Calculated properties

formula & space group & method & wavelength of the reflectance dip [nm] & reflectivity at the bottom of the spectral dip [%] \\
\hline
Cu₄PtY₅ & P4/mmm & r2SCAN & 410 & 29 \\
CrAg₆SiO₈ & I4₁/amd & r2SCAN & 520 & 21 \\
PtCuGa4 & P4/mmm & r2SCAN & 460 & 55 \\
Sn₂Ti₆C & Fm-3m & r2SCAN & 410 & 40 \\
Zn₅Rh & Immm & r2SCAN & 690 & 46 \\
BiRuMg & I4/mmm & r2SCAN & 490 & 40 \\
Nb2NiZn3 & P63/mmc & r2SCAN & 400 & 49 \\
WAs₂ & Cmc2₁ & r2SCAN & 500 & 44 \\